Computed values

optB86b-vdW predicts that Pb substituting for Pt in L12 Fe3Pt [Pm-3m] (1 in 8) (remark: doubtful: it includes the strain energy of another functional's geometry) has a substitution energy of 1.79 eV.